Calculated properties

HSE03 run on Y2Se3 (R-3m) finished: computed smallest direct gap = 2.747 eV